Calculated properties

| compound | symmetry | method | result |
|---|---|---|---|
| Pr3OsO7 | Cmcm | DFT-r2SCAN | mean Bader basin volume (Pr) 17.0 Å³; mean Bader basin volume (Os) 10.8 Å³; mean Bader basin volume (O) 13.7 Å³ |
| La<sub>2</sub>TlIO<sub>8</sub> | C2/m | DFT-HSE06 | theoretical least direct gap 3.12 eV; theoretical band gap with spin-orbit coupling 3.14 eV; theoretical least direct gap with spin-orbit coupling 3.14 eV |
| MoLa<sub>2</sub>O<sub>6</sub> | I4<sub>1</sub>/acd | DFT-r2SCAN | electrons per atom (filled shells, La 5d) 1.1; band centre from the valence band top (filled shells, La 5d) -1.95 eV; electrons per atom (filled shells, La 4f) 0.2; band centre from the valence band top (filled shells, La 4f) -1.00 eV; electrons per atom (filled shells, Mo 4d) 3.4; band centre from the valence band top (filled shells, Mo 4d) -4.53 eV |
| La2AgZn4Ge3 | P-4m2 | DFT-r2SCAN | absorption of a small sphere in water (400 to 700 nm) 12 μm²/μm³; absorption of a small sphere in water (700 to 1350 nm) 4.3 μm²/μm³ |